Calculated properties

We ran MACE-MPA-0 (machine-learned potential) on LuGaO3 (space group R3c) and found that its bulk modulus is 151 GPa. When LuOCl (lutetium oxide chloride) (space group P4/nmm) is calculated with PBE, the static permittivity is 27.0.